[rVV10] AgTlSnCl5F (#1): atomic volume = 26.4 A^3/atom
[r2SCAN meta-GGA] SnO2 (#62), same cell size and shape as TiO2 (remark: without LO-TO splitting): maximum zone-center phonon frequency (no LO-TO splitting) = 846 cm-1 [observed: unstrained SnO2 (rutile, P42/mnm): highest zone-centre phonon 776 cm⁻¹ (B2g Raman)]
[vdW-DF-cx] Ta2Co (#140) (remark: without LO-TO splitting): maximum zone-center phonon frequency (no LO-TO splitting) = 343 cm-1
[DFT (PBEsol)] Sr2Mg2Au2Si3Ge (#5): incompressibility = 72 GPa